DFT results

- CsHgInCl6(11-20) surface [P312], 6.8 Å film: HISS ionisation energy 8.93 eV
- In3AsS3 [Cm], (010) surface, 8.1 Å film: DFT (PBEsol) ionisation energy 5.88 eV
- TlNiGaF6(11-20) surface [P312], 5.2 Å film: r²SCAN+rVV10 ionisation energy 6.26 eV
- ordered W0.5Mo0.5S1.5Se0.5, nanosheet: N12 (remark: doubtful) ionisation energy 5.65 eV